DFT results

When holes in 1T-ZrS2 [P-3m1] is calculated with r²SCAN with spin–orbit coupling (remark: The undoped crystal's own electrons and holes change the coefficient by 10 μV/K or more up to 10¹⁸ per cm³ at 900 K, and the second set's often at heavier doping and lower temperature too. Those values hang on the gap, and on giving electrons and holes the same relaxation time. r2SCAN usually makes a gap too narrow. HSE06 gives these bands a gap of 1.66 eV), the Seebeck coefficient α for a doping density of 1e+18/cm³ at 900 K is 610 μV/K, the Seebeck coefficient α for a doping density of 1e+19/cm³ at 900 K is 499 μV/K, the Seebeck coefficient α for a doping density of 1e+20/cm³ at 900 K is 304 μV/K and the Seebeck coefficient α for a doping density of 1e+21/cm³ at 900 K is 134 μV/K.